Relaxed structures from a DFT study of Si on Ge's site next to interstitial Li in Ge (Fd-3m); at the measured lattice

They can include metastable forms, forms that only their symmetry keeps from distorting, and reference structures, such as a clean host or a free molecule. Many lattices were held, and may come from another functional. Learned potentials proposed many of the starting structures, and made any amorphous part.

A supercell with the defect (63 Ge, 1 Li and 1 Si atoms, charge +1), relaxed in r2SCAN:
65
Lattice="-11.3141 0.0001 0 -0.0001 11.3155 0 0 0 -11.3156" pbc="T T T"
Ge -10.624 0.689 -10.623
Ge -4.961 0.717 -10.613
Ge -7.774 3.526 -10.613
Ge -2.132 3.533 -10.598
Ge -10.561 6.321 -10.561
Ge -4.952 6.362 -10.599
Ge -7.776 9.202 -10.602
Ge -2.14 9.275 -10.59
Ge -6.364 2.124 -9.191
Ge -0.708 2.116 -9.203
Ge -9.158 4.915 -9.156
Ge -3.54 4.949 -9.189
Ge -6.366 7.781 -9.196
Ge -0.709 7.789 -9.176
Ge -9.196 10.614 -9.2
Ge -3.567 10.647 -9.162
Ge -7.782 0.71 -7.782
Ge -2.117 0.717 -7.769
Ge -10.62 3.524 -7.772
Ge -4.954 3.535 -7.776
Ge -7.772 6.371 -7.769
Ge -2.131 6.361 -7.778
Ge -10.599 9.203 -7.777
Ge -4.957 9.184 -7.773
Ge -9.188 2.126 -6.367
Ge -3.538 2.124 -6.365
Ge -6.364 4.95 -6.365
Ge -0.707 4.956 -6.363
Ge -9.195 7.783 -6.365
Ge -3.533 7.781 -6.363
Ge -6.361 10.617 -6.368
Ge -0.705 10.609 -6.366
Ge -10.614 0.721 -4.96
Ge -7.779 3.538 -4.951
Ge -2.117 3.526 -4.955
Ge -4.961 6.371 -4.957
Ge -7.77 9.189 -4.959
Ge -2.128 9.202 -4.953
Ge -4.947 0.71 -4.947
Ge -10.602 6.365 -4.949
Ge -3.574 4.915 -3.57
Ge -9.155 10.651 -3.573
Ge -6.362 2.126 -3.541
Ge -0.708 2.119 -3.529
Ge -9.189 4.952 -3.539
Ge -6.364 7.783 -3.534
Ge -0.706 7.791 -3.548
Ge -3.53 10.614 -3.533
Ge -2.169 6.321 -2.168
Ge -10.578 9.272 -2.151
Ge -7.769 0.721 -2.114
Ge -2.107 0.689 -2.105
Ge -10.6 3.534 -2.129
Ge -4.957 3.524 -2.109
Ge -7.781 6.365 -2.127
Ge -4.953 9.203 -2.13
Ge -9.2 2.119 -0.706
Ge -3.527 2.116 -0.706
Ge -0.708 4.928 -0.706
Ge -6.366 4.956 -0.707
Ge -9.181 7.791 -0.708
Ge -3.554 7.789 -0.706
Li -0.725 7.757 -0.689
Ge -6.363 10.609 -0.709
Si -0.7 10.632 -0.714

A supercell with the defect (63 Ge, 1 Li and 1 Si atoms, charge +1), relaxed in HSE06:
65
Lattice="-11.3141 0.0001 0 -0.0001 11.3155 0 0 0 -11.3156" pbc="T T T"
Ge -10.623 0.686 -10.62
Ge -4.962 0.718 -10.611
Ge -7.777 3.527 -10.61
Ge -2.13 3.532 -10.596
Ge -10.573 6.331 -10.572
Ge -4.95 6.359 -10.595
Ge -7.776 9.2 -10.6
Ge -2.142 9.275 -10.588
Ge -6.365 2.126 -9.189
Ge -0.706 2.115 -9.201
Ge -9.167 4.923 -9.164
Ge -3.537 4.947 -9.187
Ge -6.365 7.78 -9.194
Ge -0.71 7.791 -9.181
Ge -9.193 10.613 -9.197
Ge -3.568 10.648 -9.162
Ge -7.78 0.708 -7.779
Ge -2.116 0.715 -7.768
Ge -10.617 3.526 -7.773
Ge -4.953 3.533 -7.773
Ge -7.775 6.369 -7.77
Ge -2.128 6.361 -7.777
Ge -10.6 9.201 -7.776
Ge -4.955 9.183 -7.771
Ge -9.185 2.128 -6.367
Ge -3.536 2.122 -6.363
Ge -6.365 4.949 -6.366
Ge -0.705 4.956 -6.363
Ge -9.194 7.782 -6.364
Ge -3.531 7.78 -6.362
Ge -6.358 10.616 -6.366
Ge -0.703 10.608 -6.365
Ge -10.614 0.722 -4.961
Ge -2.115 3.524 -4.954
Ge -4.963 6.371 -4.959
Ge -7.769 9.187 -4.958
Ge -2.127 9.201 -4.951
Ge -4.945 0.707 -4.943
Ge -7.777 3.536 -4.948
Ge -10.599 6.362 -4.946
Ge -3.578 4.911 -3.574
Ge -9.153 10.656 -3.576
Ge -6.359 2.125 -3.538
Ge -0.706 2.119 -3.527
Ge -9.187 4.95 -3.536
Ge -6.364 7.782 -3.532
Ge -0.704 7.79 -3.549
Ge -3.527 10.612 -3.53
Ge -2.174 6.315 -2.172
Ge -10.574 9.275 -2.153
Ge -7.768 0.72 -2.111
Ge -2.104 0.687 -2.101
Ge -10.6 3.534 -2.126
Ge -4.956 3.522 -2.105
Ge -7.78 6.364 -2.124
Ge -4.953 9.202 -2.127
Ge -9.199 2.119 -0.704
Ge -3.524 2.115 -0.703
Ge -0.711 4.931 -0.709
Ge -6.365 4.956 -0.704
Ge -9.182 7.794 -0.71
Ge -3.553 7.786 -0.705
Li -0.76 7.79 -0.74
Ge -6.363 10.608 -0.707
Si -0.698 10.63 -0.712

A supercell with the defect (63 Ge, 1 Li and 1 Si atoms, charge +1), relaxed in PBEsol:
65
Lattice="-11.3141 0.0001 0 -0.0001 11.3155 0 0 0 -11.3156" pbc="T T T"
Ge -10.625 0.687 -10.623
Ge -4.962 0.716 -10.613
Ge -7.774 3.525 -10.613
Ge -2.132 3.534 -10.598
Ge -10.559 6.32 -10.559
Ge -4.95 6.362 -10.599
Ge -7.778 9.202 -10.602
Ge -2.14 9.277 -10.59
Ge -6.364 2.124 -9.191
Ge -0.709 2.115 -9.204
Ge -9.157 4.912 -9.152
Ge -3.54 4.948 -9.189
Ge -6.367 7.78 -9.197
Ge -0.708 7.789 -9.18
Ge -9.196 10.614 -9.2
Ge -3.569 10.647 -9.161
Ge -7.783 0.709 -7.782
Ge -2.117 0.716 -7.768
Ge -10.623 3.523 -7.771
Ge -4.954 3.534 -7.775
Ge -7.772 6.371 -7.767
Ge -2.131 6.361 -7.779
Ge -10.6 9.202 -7.778
Ge -4.958 9.181 -7.772
Ge -9.187 2.127 -6.368
Ge -3.538 2.124 -6.365
Ge -6.364 4.95 -6.365
Ge -0.708 4.958 -6.363
Ge -9.196 7.783 -6.365
Ge -3.532 7.78 -6.362
Ge -6.36 10.617 -6.369
Ge -0.705 10.608 -6.366
Ge -10.617 0.722 -4.961
Ge -2.117 3.525 -4.955
Ge -4.962 6.371 -4.957
Ge -7.769 9.187 -4.96
Ge -2.129 9.202 -4.952
Ge -4.948 0.709 -4.946
Ge -7.779 3.537 -4.95
Ge -10.603 6.365 -4.947
Ge -3.577 4.912 -3.571
Ge -9.15 10.657 -3.578
Ge -6.361 2.127 -3.541
Ge -0.708 2.12 -3.528
Ge -9.19 4.952 -3.539
Ge -6.364 7.783 -3.533
Ge -0.705 7.793 -3.545
Ge -3.529 10.614 -3.533
Ge -2.171 6.32 -2.17
Ge -10.574 9.277 -2.155
Ge -7.768 0.722 -2.112
Ge -2.107 0.687 -2.104
Ge -10.601 3.535 -2.128
Ge -4.959 3.523 -2.105
Ge -7.783 6.365 -2.126
Ge -4.952 9.202 -2.129
Ge -9.201 2.12 -0.706
Ge -3.525 2.115 -0.705
Ge -0.708 4.932 -0.706
Ge -6.366 4.958 -0.706
Ge -9.183 7.793 -0.709
Ge -3.549 7.789 -0.706
Li -0.721 7.759 -0.693
Ge -6.363 10.608 -0.709
Si -0.699 10.63 -0.716

A supercell with the defect (63 Ge, 1 Li and 1 Si atoms, charge +1), relaxed in RPBE:
65
Lattice="-11.3141 0.0001 0 -0.0001 11.3155 0 0 0 -11.3156" pbc="T T T"
Ge -10.629 0.682 -10.628
Ge -4.962 0.717 -10.614
Ge -7.774 3.525 -10.614
Ge -2.131 3.535 -10.599
Ge -10.557 6.319 -10.557
Ge -4.948 6.363 -10.6
Ge -7.779 9.202 -10.602
Ge -2.137 9.283 -10.593
Ge -6.364 2.124 -9.191
Ge -0.709 2.113 -9.207
Ge -3.54 4.949 -9.189
Ge -6.367 7.78 -9.198
Ge -0.709 7.79 -9.184
Ge -9.197 10.614 -9.201
Ge -3.57 10.648 -9.16
Ge -9.156 4.909 -9.149
Ge -7.783 0.709 -7.783
Ge -2.116 0.717 -7.768
Ge -10.625 3.522 -7.771
Ge -4.954 3.534 -7.776
Ge -7.772 6.373 -7.767
Ge -2.13 6.363 -7.781
Ge -10.601 9.202 -7.779
Ge -4.957 9.18 -7.773
Ge -9.188 2.127 -6.368
Ge -3.538 2.124 -6.365
Ge -6.364 4.95 -6.365
Ge -0.708 4.959 -6.363
Ge -9.197 7.783 -6.365
Ge -3.531 7.78 -6.362
Ge -6.36 10.617 -6.369
Ge -0.705 10.607 -6.366
Ge -10.618 0.723 -4.962
Ge -7.779 3.538 -4.95
Ge -2.116 3.525 -4.955
Ge -4.963 6.373 -4.957
Ge -7.769 9.186 -4.961
Ge -2.128 9.202 -4.951
Ge -4.947 0.709 -4.946
Ge -10.603 6.366 -4.945
Ge -3.58 4.909 -3.572
Ge -9.149 10.659 -3.58
Ge -6.361 2.127 -3.541
Ge -0.709 2.119 -3.525
Ge -9.19 4.952 -3.539
Ge -6.364 7.783 -3.531
Ge -0.706 7.794 -3.542
Ge -3.529 10.614 -3.532
Ge -2.173 6.319 -2.172
Ge -10.575 9.282 -2.154
Ge -7.768 0.723 -2.111
Ge -2.103 0.682 -2.1
Ge -10.601 3.536 -2.127
Ge -4.958 3.522 -2.104
Ge -7.784 6.366 -2.126
Ge -4.951 9.202 -2.129
Ge -9.203 2.119 -0.705
Ge -3.522 2.113 -0.705
Ge -0.708 4.935 -0.706
Ge -6.366 4.959 -0.706
Ge -9.187 7.793 -0.708
Ge -3.545 7.791 -0.706
Li -0.718 7.76 -0.696
Ge -6.363 10.607 -0.709
Si -0.698 10.626 -0.716
